1. In₂Al₃GaAs₄P₂ (Cm, No. 8): PBEsol (remark: doubtful) ⟨ε_∞⟩ 11.13, static refractive index n(0) averaged over directions 3.337
2. LaYMo₂N₆ (Amm2, No. 38), -2.25% biaxial strain in the (010) plane: r2SCAN (remark: doubtful) ⟨ε_∞⟩ 8.898, static refractive index n(0) averaged over directions 2.983
3. Sr₂CP₂BrI (Cm, No. 8): LDA ⟨ε_∞⟩ 5.021, static refractive index n(0) averaged over directions 2.241
4. MgCd2HgS4 (Amm2): PBEsol (remark: doubtful) ⟨ε_∞⟩ 6.621, orientation-averaged phonon thermal conductivity at room temperature 2.803 W/m-K, Tr(κ_L)/3 at room temperature with zero isotopic mass variance 2.844 W/m-K, static refractive index n(0) averaged over directions 2.573
5. RbLi₂BiBrCl₅ (P1, No. 1): PBEsol ⟨ε_∞⟩ 3.005, static refractive index n(0) averaged over directions 1.734
6. RbKNaP (F4̄3m, No. 216): PBEsol (remark: doubtful) ⟨ε_∞⟩ 7.054, static refractive index n(0) averaged over directions 2.656
7. ZnMg₃SeTeS₂ (Pmm2, No. 25): r2SCAN ⟨ε_∞⟩ 4.720, static refractive index n(0) averaged over directions 2.173
8. In₂PbI₆ (R3, No. 146): PBEsol (remark: doubtful) ⟨ε_∞⟩ 6.520, static refractive index n(0) averaged over directions 2.554
9. IrSbP (P2₁/c, No. 14): PBEsol (remark: doubtful) ⟨ε_∞⟩ 19.30, static refractive index n(0) averaged over directions 4.393
10. RhScAl₂S₆ (R3̄, No. 148): PBEsol ⟨ε_∞⟩ 11.90, static refractive index n(0) averaged over directions 3.449
11. ZnCd₂Se₃ (Cc, No. 9): r2SCAN+D4 (remark: doubtful) ⟨ε_∞⟩ 6.553, static refractive index n(0) averaged over directions 2.560
12. In₃Al₂P₂As₃ (Imm2, No. 44): PBEsol (remark: doubtful) ⟨ε_∞⟩ 11.35, static refractive index n(0) averaged over directions 3.369